BaAg2SiS2Te2 in C2 was studied in r2SCAN meta-GGA, where its conduction-band effective mass equals 0.49 mₑ.